Simulation summary

ordered CuGa₀.₅Al₀.₅O₂ (P-3m1) | r²SCAN + spin-orbit coupling | Seebeck coefficient at zero doping and T = 900 K: -509 μV K⁻¹
CeCu₂O₂S₂Y (P4mm) | DFT-r2SCAN | first-neighbor distance r(Y–O): 2.23 Å | first-neighbor distance r(Ce–O): 2.33 Å | first-neighbor distance r(Cu–S): 2.38 Å